Calculated properties

1. a-Ta₂O₅ (4.7 OH/nm²), surface Ta atom (bonded to 5 O, and to Cl of the adsorbate; 1.9 Å below the adsorbate-free surface's top heavy atom) beside reacted HCl (split into Cl (on Ta) and H (on O)), surface concentration Γ = 0.79 nm⁻²: r²SCAN+rVV10 (remark: one small patch, and a learned potential made the glass; the surface is metastable, as it has a lower form; other products may be lower) shortest bond length Ta-O 1.90 Å, longest bond length Ta-O 2.09 Å, bond length Ta-Cl (to the adsorbate) 2.52 Å